Simulation summary

amorphous Ga-Zn oxide (Ga:Zn = 2:1), O atom (bonded to 2 Ga and 1 Zn at 1.83 to 2.03 Å), defect-free, quenched sample 4 by HSE06 on r2SCAN geometries (remark: such values missed their lab check; a learned potential made the glass; the sign means little, as η is near 1) => ¹⁷O quadrupolar coupling constant C_Q 3.96 MHz
WS$_{2}$, recoiling W atom, 2H phase, S coordination 6, 150 atoms, 0 K, r2SCAN+rVV10 a and c, Miller-Bravais recoil direction [0.69 0.31 -1 -0.51], 31° from the nearest bond, impact parameter 1.2 Å relative to the S atom 2.1 Å ahead by r2SCAN molecular dynamics (remark: not checked against measurements; from the kinematics of one head-on collision with a free atom) => kinematic threshold energy E$_{th}$ of incident H ions for any lasting lattice damage 756 eV, kinematic threshold energy E$_{th}$ of incident He ions for any lasting lattice damage 197 eV, kinematic threshold energy E$_{th}$ of incident B ions for any lasting lattice damage 78.2 eV, kinematic threshold energy E$_{th}$ of incident F ions for any lasting lattice damage 48.3 eV, kinematic threshold energy E$_{th}$ of incident Ar ions for any lasting lattice damage 28.0 eV, kinematic threshold energy E$_{th}$ of incident As ions for any lasting lattice damage 19.9 eV
adsorbate-free β-Ga$_{2}$O$_{3}$(010), surface O atom (bonded to 2 Ga, and to Si of the adsorbate; 0.1 Å above the adsorbate-free surface's top heavy atom) beside reacted SiCl4 (split into Cl2Si (on O) and 2 × Cl (on Ga)), θ = 0.73 nm⁻² by r2SCAN+rVV10 (remark: the surface is metastable, as it has a lower form; other products may be lower) => minimum O–Ga bond length 1.91 Å, max. O-Ga bond distance 2.09 Å, O(surface)-Si(adsorbate) bond distance 1.67 Å
reaction Sc(Me-amd)Cp2(g) + Al(N(CH3)2)3(g) → ScAl(s) + 15/2 C2H2(g) + 5 HCN(g) + 17/2 H2(g), Me-amd: N,N'-dimethylacetamidinate by ωB97M-V with measured sublimation enthalpies and rev-vdW-DF2's formation energy of the solid (remark: this method missed its lab check) => heat of reaction at 298 K (ΔH) 28.06 eV
(010)-oriented monoclinic ZrO$_{2}$ between two (001)-oriented TiN electrodes with O added at an areal density of 5.5 nm⁻², Zr atom (bonded to 6 O at 2.07 to 2.33 Å and 1 N at 2.35 Å; bonded to the added N; 3.0 Å into the monoclinic ZrO2(010) from the electrode's outer plane) at N on O's site (0.7 Å outside the electrode's outer plane) in a stack by PBEsol ΔSCF on r2SCAN geometries (remark: atoms' shifts narrowly missed their lab check; one small model of the interface; includes a wider rearrangement of the stack; atoms move off their sites; a final state screened by an electron from the metal, up to 1 eV under the poorly screened one; the shift's zero is unsure by a few tenths of an eV) => Zr 3d CLS vs. the average BE 3–5.5 Å from the metal in defect-free m-ZrO$_{2}$(010) -0.19 eV, initial-state Zr 3d binding-energy shift with respect to the mean peak position 3–5.5 Å from the metal in monoclinic ZrO$_{2}$(010) without the defect 0.28 eV, final-state (screening) component of the Zr 3d binding-energy shift with respect to the mean peak position 3–5.5 Å from the metal in monoclinic ZrO$_{2}$(010) without the defect -0.47 eV
HfN [Fm-3m], free-standing 0.62 nm diameter [100] nanowire, 12 atoms per repeat, as Hf6N6, 300 K, current along the wire by RPBE on rescaled r2SCAN geometries (remark: not checked against measurements) => ballistic conductance G$_{b}$ 4.99 G₀, specific ballistic conductance G$_{b}$/A 1.24 ×10¹⁵ S/m², per-area ballistic conductance ratio (G/A)/(G/A)_bulk 1.19, CRTA conductivity divided by the bulk value at identical τ 0.834
gaseous Cu(NH2), name: amidocopper by G0W0@ωB97X-D3(BJ)//ωB97X-D3(BJ) (remark: not checked against measurements) => ionisation energy of occupied level 1, counted from the highest, degenerate levels grouped 8.3 eV, ionisation energy of occupied level 2, counted from the highest, degenerate levels grouped 9.3 eV, ionisation energy of occupied level 3, counted from the highest, degenerate levels grouped 10.3 eV, ionisation energy of occupied level 4, counted from the highest, degenerate levels grouped 10.7 eV, ionisation energy of occupied level 5, counted from the highest, degenerate levels grouped 12.3 eV, ionisation energy of occupied level 6, counted from the highest, degenerate levels grouped 14.9 eV
YAG (Y$_{3}$Al$_{5}$O$_{12}$) [Ia$\bar{3}$d, No. 230], K replacing Y by DD-RSH-CAM => closest potassium–oxygen distance, charge state -2 2.49 Å, displacement of K from the lattice site in charge state -2 0.00 Å
Si at the Rh(111)/α-quartz SiO$_{2}$(0001) coincidence interface with O-terminated SiO$_{2}$, one solute per 0.81 nm² of interface, lattice-matched at 13:4 surface cells with a 13.9° twist, mismatch strain of -1.5% and -1.5% taken up by SiO$_{2}$ by r2SCAN (remark: this method missed its lab check; an idealized interface, with no sites tried inside the SiO2; may depend strongly on the coverage; the host has moments that may be an artifact; the fracture surfaces are metastable; the bare oxygen-rich face may have a lower form) => ΔW$_{sep}$ per solute atom (Rice-Wang), solute on the Rh fracture surface, negative for embrittlement 1.72 eV, Δ(2γ_int), solute on the Rh fracture surface 0.34 J/m2
TiSi$_{2}$ [Cmcm, No. 63], Ar trapped at a vacancy of Ti by PBEsol on rescaled r2SCAN geometries (remark: not checked against measurements; the lowest interstitial has a host atom off its site, which may take a high barrier to reach; the small cell strains the interstitial, raising its energy) => log10 of the vacancy-to-host-atom ratio at which half of the argon is trapped at 100 °C -62.2, log10 of the vacancy-to-host-atom ratio at which half of the argon is trapped at 400 °C -34.5, log10 of the vacancy-to-host-atom ratio at which half of the argon is trapped at 800 °C -21.6
InP (F-43m) with Hg on 1.56% of the In sites (3.1×10²⁰ cm⁻³), periodic array of neutral dopants, at the undoped r2SCAN+rVV10 lattice by r2SCAN (remark: not checked against measurements) => mean Δa/a$_{0}$ (free cell) -0.014 %, ratio of linear lattice strain to dopant concentration, ε/N -0.45 Å^3, calculated E$_{g}$(strained) − E$_{g}$(unstrained) for the dopant-induced lattice strain alone 0.002 eV
(Ca, Zr)-codoped w-AlN with Ca on 16.7% and Zr on 16.7% of cation sites, film orientation (0001), biaxial strain +2%, one Al$_{32}$Ca$_{8}$Zr$_{8}$N$_{48}$ SQS, switching path: uniform, via layered hexagonal by HSE06 on r2SCAN+rVV10 geometries (remark: not checked against measurements) => barrier height for polarization switching 198.0 meV per formula unit
fcc Al Σ3(111)[1$\bar{1}$0] symmetric tilt GB (coherent twin) with Si solute, dopant on Al site, 1.21 dopant atoms/nm² by PBEsol + Landauer transport (remark: the same calculation in r2SCAN missed its lab check on pure metals' clean boundaries; the solute hardly binds there; the solute's site lies off the boundary plane; may not be converged) => ΔRA relative to the clean boundary 0.026 fΩ m², resistance-area product 0.158 fΩ m², mean electron reflection probability 18.9 %, Landauer–Büttiker conductance per unit area 1.194 ×10¹⁵ S/m²
bare InP (110) substrate, surface In atom (bonded to 3 P, and to O of the adsorbate; 0.3 Å below the adsorbate-free surface's top heavy atom) beside reacted RuO4 (split into O3Ru (on In and P) and O (on In and P)), θ = 0.68 nm⁻² by PBEsol ΔSCF on r2SCAN+rVV10 geometries (remark: its lab check passed, but had no case like this; other products may be lower) => In 3d5/2 binding energy shift relative to the substrate peak -0.10 eV
reaction HCOOH* → HCO* + OH* on Rh(111) precovered with 1.3 hfac per nm², 1.57 nm² cell, hfac: hexafluoroacetylacetonate by harmonic transition-state theory on rev-vdW-DF2 (remark: this method missed its lab check on clean surfaces' barriers; the barrier may be too high, as the path starts above the reactants' lowest state; any barrier to entering the layer is left out) => log10 of the reactive sticking coefficient at 300 °C, neglecting site blocking by the layer -1.9
gallium diffusion along the (10$\bar{1}$1)[1$\bar{2}$10] symmetric tilt grain boundary in hexagonal close-packed ruthenium by r2SCAN (remark: this method missed its lab check) => Q = E$_{f}$ + E$_{m}$ along [1$\bar{2}$10] (E$_{f}$ = 0 if no defect must form) 3.79 eV, Q = E$_{f}$ + E$_{m}$ along [10$\bar{1}$$\bar{2}$] (E$_{f}$ = 0 if no defect must form) 4.48 eV, change in diffusion activation energy from bulk to boundary (direction of lowest activation energy) -0.87 eV, effective boundary activation energy with segregation, Q$_{gb}$ + E$_{seg}$, minus the bulk activation energy (lowest-Q direction) -1.46 eV